Computed values

| Compound | Symmetry | Case | Method | Remark | Result | expt. |
|---|---|---|---|---|---|---|
| MgLaTl | P-62m | - | DFT-PBE | - | formation energy -0.38 eV/atom | - |
| TaP | P-6m2 | W substituting for Ta, 1 in 18 | DFT-PBE | - | substitution energy 0.87 eV | - |
| GaP (gallium phosphide) | R3̄m, no. 166 | As_P, (0001)-oriented, in-plane biaxial strain of +0.75%, 1 of 14 sites doped | SCAN | - | calculated widest gap near the Fermi level 1.050 eV; calculated gap between filled and empty levels 1.050 eV | undoped GaP (phase not stated): band gap = 2.3 eV (rounded value) |
| 3C-aluminum nitride | - | C_N, 1 of 27 replaced | AM05 | - | net spin moment of the cell 0.999 μB; largest spin moment on one atom 0.280 μB | - |
| Rb₂CaCdCl₆ | P4/mmm, no. 123 | - | RPBE | doubtful | hole mass (harmonic mean over directions) 2.012 m_e | - |
| 2H-silicon carbide(101̄0) surface | - | 8.0 Å slab, dangling bonds saturated with H | DFT-r2SCAN | - | electron affinity 1.80 eV | - |
| GeSi₅(010) surface | Imm2, no. 44 | 11.6 Å slab, dangling bonds saturated with H | WC | - | electron affinity 3.66 eV | - |
| InGa₂Al₃As₆ | Cm, no. 8 | - | DFT-PBEsol | - | volume 23.8 Å³/atom | - |